Simulation summary

We ran r2SCAN ΔSCF on r2SCAN+rVV10 geometries on a surface Rh atom (bonded to 9 Rh, and to Ta of the adsorbate; 0.1 Å above the adsorbate-free surface's top heavy atom) beside intact adsorbed Ta(NMe2)5 on clean Rh(111) surface (at a coverage of 1.01/nm²) (remark: its lab check passed, but had no case like this; at best metastable, as a reacted form is lower) and found that its Rh 3d5/2 core-level binding energy (CLBE, Fermi-level reference, aligned to one measured peak) is 306.84 eV, its ΔE$_{B}$(Rh 3d5/2) relative to the substrate line is -0.38 eV, its initial-state contribution to the substrate-referenced rhodium 3d5/2 binding-energy shift is -0.58 eV and its Rh 3d5/2 final-state shift vs. the substrate line is 0.20 eV.